Simulation summary

rev-vdW-DF2 run on AlBN2 (#8), (100) in-plane biaxial strain of -0.5% finished: volume = 9.0 Å³/atom